Simulation summary

Compound; Case; Method; Remark; Au-H bond distance [Å]; Shortest Au–Au bond length [Å]; Longest Au-Au bond distance [Å]
adsorbate-free Au(111); "surface Au atom (bonded to H and 9 Au; 0.1 Å above the adsorbate-free surface's top heavy atom; one of 4 alike) beside the adsorbed product of the step H2 → H* + H* (H2 dissociates at a bond to H), areal coverage of 0.86 per square nanometer"; r²SCAN+rVV10; "the real surface's full reconstruction is left out; the product may have lower forms"; 1.89; 2.84; 3.06